Task: estimate the r2SCAN+D3(BJ) result for ZrSnS2Se2 (space group P-3m1).
Answer: E_form -1.1 eV per atom